Computed values

| Crystal | Case | Functional | Remark | Te 3d XPS chemical shift vs. Te on the As site (q = +1) [eV] |
|---|---|---|---|---|
| gallium arsenide GaAs | Cu–Te complex (CuGa–TeAs), charge -1, atom: Te with 1 Cu at 2.56 Å and 3 Ga at 2.64 Å, part of the defect | PBEsol ΔSCF on r2SCAN geometries | such values missed their lab check, which had only other elements; one k-point can split like atoms by about 0.3 eV | -0.70 |